DFT results

TaMoO (Cmc21) by r2SCAN (remark: the magnetic order is undecided) => magnetic moment per atom 0.09 μB/atom
TaNb2Te5 (#12) by r2SCAN+rVV10 => volume per atom 26.1 Å^3/atom
Sc3O4 (#2) by r2SCAN => theoretical density 3.65 g/cm3, ΔE vs. competing phases 85 meV atom⁻¹, cohesive energy 6.94 eV per atom
Mn3B4 (#71) by LDA => stabilisation energy of non-collinear magnetic order with respect to the lowest-energy collinear order 0.0 meV per magnetic atom, energy gain of noncollinear order at fixed geometry 0.0 meV per magnetic atom, stabilisation energy of non-coplanar magnetic order with respect to the lowest-energy planar or collinear order 0.0 meV per magnetic atom, stabilisation energy of the lowest-energy order found (collinear or non-collinear) with respect to the candidate's own magnetic order 8.0 meV per magnetic atom, net magnetisation per magnetic atom with non-collinear spins allowed 0.70 μ_B, net magnetization after relaxing the spin orientations 0.43 T